DFT results

hexagonal Ga3Mg3PdSi2 (space group P-62m) was studied in r2SCAN, where its size of the Pd NMR quadrupolar coupling C_Q equals 79.4 MHz, its Pd NQR frequency ν_NQR (highest line) equals 23.8 MHz, its electric field gradient V_zz at Ga equals -2.36 ×10²¹ V/m², its asymmetry parameter of the electric field gradient at Ga equals 0.67, its size of the Ga NMR quadrupolar coupling C_Q equals 9.76 MHz and its Ga NQR frequency ν_NQR (highest line) equals 5.23 MHz.

cubic As6Ca4Rh7 (space group Im-3m) was studied in r2SCAN, where its heat of formation equals -0.92 eV/atom.

orthorhombic Al2CoO8Te (space group Cmmm) was studied in r2SCAN+U, where its net spin moment equals 0.00 Bohr magnetons per atom.

Within r2SCAN+rVV10, trigonal LiS6Ti3 (space group P-3m1) is found to have a titanium 3d density of states at the Fermi energy per eV per titanium atom of 0.95 and a sulfur 3p density of states at the Fermi energy per eV per sulfur atom of 0.10.